{"formula": "octafluorocyclobutane adsorbed on bare AlN(10-10)", "case": "undissociated, 1.08 molecules/nm²", "xc": "r2SCAN+rVV10", "shortest adsorbate–surface F–Al distance [Å]": 2.15, "largest change in C-F bond length on adsorption [Å]": 0.037}